First-principles data

Calculations on the band of the symmetric N-C stretch of CH3 bonded to N (mixed with the rock of CH3 bonded to N; Si-N stretch of N bonded to two C and Si; one mode per cell) at the reacting site after the step SiMe3(NMe2) → SiMe3* + NMe2* on bare α-quartz SiO2(0001) reconstructed with surface Si-O-Si bridges (lateral cell size 1.4 nm²) with rev-vdW-DF2 (remark: such values missed their lab check in r2SCAN+rVV10; the product may have lower forms) yield a harmonic wavenumber of 990 cm-1.